In2O3: In2O3 with 3 O removed, in charge state +2, structure 6d53c9 by our DFT code (PBEsol) → energy change from the start 0.51 eV
Ge in Al37Ga11N48 by HSE (32% exact exchange) with Kumagai-Oba charge correction → depth of the (+/−) level 0.521 eV, U_eff -0.698 eV, vertical (optical) ionisation energy 2.40 eV
GaAs, doped with 10^17.4 cm⁻³ Zn, grown at 400 °C with anion share 0.5 by VASP (PBEsol with hybrid band edges) → log10 p (cm^-3) 17.36, log10 of the solubility limit in cm⁻³ 18.75, dopant supersaturation -0.366 eV
Y2HgS4 (001) surface (space group P-1, no. 2), another cut by r2SCAN+rVV10 → surface energy σ 1.63 J/m2
SrAu2O2 (space group I4_1/amd, no. 141), N at the O position (N_O) by r2SCAN, against HSE06's band edges → donor ionisation energy (EC − ED) 2.23 eV, EA − EV 0.65 eV, deepest defect level measured from the nearest band edge 0.65 eV
Cd knocked out of GaP at +2% strain by VASP (LDA) → Ed 8.52 eV, Frenkel pair formation energy 4.46 eV, recombination barrier 0.216 eV, relaxation volume of the pair -2.10 Å^3
wurtzite MgS (space group P63mc) by r2SCAN meta-GGA → density ρ 2.06 g/cc, E_compound − E_competing phases 22 meV per atom, crystal binding energy relative to isolated atoms 3.99 eV/atom [measured: MgS (Fm-3m): density 2.66 g/cm³ (calculated from X-ray cell), cohesive energy 185 kcal/mol (six-coordinate structure)]
BiCuS2 (space group P3m1, no. 156), element: Cu, temperature: 600, vacancies: 0 by PET-MAD corrected by r2SCAN, by classical dynamics (remark: an upper limit) → log Dtr (or upper bound) for Cu in the ideal lattice at T = 600 K -6.75 log₁₀ of cm²/s, base-10 logarithm of the copper ion conductivity (or its upper limit) in the pristine crystal at 600 K from molecular dynamics using a DFT-corrected interatomic potential -1.98 S/cm
AgCuI2 (space group P-4m2, no. 115) by r2SCAN+rVV10 → density ρ 5.81 g/cc, E_compound − E_competing phases 32 meV per atom, crystal binding energy relative to isolated atoms 2.75 eV/atom
VCo2Zn (space group Fm-3m) by r2SCAN meta-GGA → E_f -0.15 eV/atom
Zn2TiO4 (space group Imma, no. 74) by r2SCAN meta-GGA → density ρ 5.34 g/cc, E_compound − E_competing phases 31 meV per atom, crystal binding energy relative to isolated atoms 5.05 eV/atom [measured: Zn2TiO4 (spinel, Fd-3m): density 5.12 g/cm³]
CdSn2Cl6 (space group R-3m, no. 166) by r2SCAN+rVV10 → magnetic moment per atom 0.00 μB/atom
Cs2Li3GaO4 (space group Ibam, no. 72) by r2SCAN meta-GGA → average volume per atom 14.9 Å^3/atom
ZrTiSe4 (space group P2/m, no. 10) by optB86b-vdW → E_f -1.24 eV/atom
KIO3 (space group R3c, no. 161) by r2SCAN meta-GGA → stabilisation energy of the self-trapped hole relative to the delocalised hole 0.23 eV, energy of the self-trapped hole level above the valence band maximum 1.67 eV
homoepitaxial Pd(100) film grown at 390 K and 0.3 ML/s by DFT (PBE) → surface diffusion barrier on terraces 0.730 eV, step-down diffusion barrier 0.856 eV
SrGdPt2 (space group Pmmn) by r2SCAN meta-GGA → average volume per atom 24.6 Å^3/atom
WS2: monolayer WS2 with 1 S and 3 H added, structure fbff62 by our DFT code (PBEsol) → energy change from the start -1.66 eV
LiBeSi3N5 (space group P2_1, no. 4) by DD-r2SCANH → DD-r²SCANH direct–fundamental gap difference Eg,dir − Eg 0.05 eV
AcCuSi (space group P-6m2), (11-22) surface by r2SCAN meta-GGA → surface energy σ 1.08 J/m2
CaGdPt2 (space group Fm-3m, no. 225) by r2SCAN meta-GGA → average volume per atom 21.1 Å^3/atom
HgSnF6 (space group R-3, no. 148) by r2SCAN+rVV10 → E_f -2.33 eV/atom
Hg2CrO5 (space group P21/c) by r2SCAN+U → average volume per atom 15.4 Å^3/atom
tetrarooseveltite (BiAsO4) by HSE06 hybrid DFT → theoretical E_gap 4.37 eV